Task: estimate the r²SCAN, with independent particles result for Al4Ta2C5 [R-3m, no. 166].
Answer: thin-film extinction coefficient (k) at λ = 365 nm 1.26 and n_film(365 nm) 2.69

Task: estimate the r²SCAN, with independent particles result for Th2HgN2 [I4/mmm, no. 139].
Answer: thin-film extinction coefficient (k) at λ = 365 nm 1.22 and n_film(365 nm) 2.86

Q: What does r²SCAN+U with the gap of HSE06, with independent particles give for V3Ca2O8 [C2/m, no. 12]?
A: The thin-film extinction coefficient (k) at λ = 365 nm is 0.33 and the n_film(365 nm) is 2.20.

Task: estimate the r²SCAN, with independent particles result for Hf6Co16Si7 [Fm-3m].
Answer: thin-film extinction coefficient (k) at λ = 365 nm 2.88 and n_film(365 nm) 2.37

Q: What does r²SCAN+rVV10, with independent particles give for NaCl-type BiPr?
A: The thin-film extinction coefficient (k) at λ = 365 nm is 2.25 and the n_film(365 nm) is 2.91.

Q: What does r²SCAN with the gap of HSE06, with independent particles give for WSr3O6 [P21/c, no. 14]?
A: The thin-film extinction coefficient (k) at λ = 365 nm is 0.00 and the n_film(365 nm) is 2.13.

Task: estimate the r²SCAN, with independent particles result for AgCa [Cmcm, no. 63].
Answer: thin-film extinction coefficient (k) at λ = 365 nm 1.78 and n_film(365 nm) 0.60

Q: What does r²SCAN with the gap of HSE06, with independent particles give for Sr6CaSnB6O18 [R-3, no. 148]?
A: The thin-film extinction coefficient (k) at λ = 365 nm is 0.00 and the n_film(365 nm) is 1.75.

Q: What does r²SCAN, with independent particles give for FeMnB3 [Cmcm, no. 63]?
A: The thin-film extinction coefficient (k) at λ = 365 nm is 2.22 and the n_film(365 nm) is 2.53.

Q: What does r²SCAN, with independent particles give for Pd4Co3 [C2/m, no. 12]?
A: The thin-film extinction coefficient (k) at λ = 365 nm is 3.05 and the n_film(365 nm) is 1.73.

Q: What does r²SCAN with the gap of HSE06, with independent particles give for Co3O4 [Fd-3m, no. 227]?
A: The thin-film extinction coefficient (k) at λ = 365 nm is 0.40 and the n_film(365 nm) is 3.60.

Task: estimate the r²SCAN with the gap of HSE06, with independent particles result for Bi5O10N [P21/c, no. 14].
Answer: thin-film extinction coefficient (k) at λ = 365 nm 0.00 and n_film(365 nm) 2.34

Task: estimate the r²SCAN, with independent particles result for TaSc2C2 [P-3m1, no. 164].
Answer: thin-film extinction coefficient (k) at λ = 365 nm 1.68 and n_film(365 nm) 2.72

Task: estimate the r²SCAN, with independent particles result for Ti5Co6In [Cmmm].
Answer: thin-film extinction coefficient (k) at λ = 365 nm 3.64 and n_film(365 nm) 3.28

Q: What does r²SCAN+U with the gap of HSE06, with independent particles give for α-VSr2O4 [I4/mmm, no. 139]?
A: The thin-film extinction coefficient (k) at λ = 365 nm is 0.00 and the n_film(365 nm) is 2.28.

Q: What does r²SCAN, with independent particles give for Bi2Ba2CsO7 [I4mm, no. 107]?
A: The thin-film extinction coefficient (k) at λ = 365 nm is 0.52 and the n_film(365 nm) is 2.09.

Q: What does r²SCAN+U with the gap of HSE06, with independent particles give for CrFeMgO4 [Imma, no. 74]?
A: The thin-film extinction coefficient (k) at λ = 365 nm is 0.10 and the n_film(365 nm) is 2.30.

Task: estimate the r²SCAN, with independent particles result for Hf4ScN5 [R-3m, no. 166].
Answer: thin-film extinction coefficient (k) at λ = 365 nm 0.52 and n_film(365 nm) 1.25

Task: estimate the r²SCAN, with independent particles result for GaHf4N2 [P63/mmc, no. 194].
Answer: thin-film extinction coefficient (k) at λ = 365 nm 2.42 and n_film(365 nm) 2.32

Q: What does r²SCAN, with independent particles give for CrBa3S5 [P63/mcm, no. 193]?
A: The thin-film extinction coefficient (k) at λ = 365 nm is 0.77 and the n_film(365 nm) is 2.79.

Q: What does r²SCAN+U with the gap of HSE06, with independent particles give for pyrochlore V2Lu2O7?
A: The thin-film extinction coefficient (k) at λ = 365 nm is 0.18 and the n_film(365 nm) is 2.49.

Task: estimate the r²SCAN, with independent particles result for ZrBi6O12 [R-3, no. 148].
Answer: thin-film extinction coefficient (k) at λ = 365 nm 0.16 and n_film(365 nm) 2.70

Task: estimate the r²SCAN+rVV10, with independent particles result for BaCu4S4 [P-3m1].
Answer: thin-film extinction coefficient (k) at λ = 365 nm 1.02 and n_film(365 nm) 2.67

Task: estimate the r²SCAN, with independent particles result for Y6SbO12 [R-3, no. 148].
Answer: thin-film extinction coefficient (k) at λ = 365 nm 0.00 and n_film(365 nm) 1.93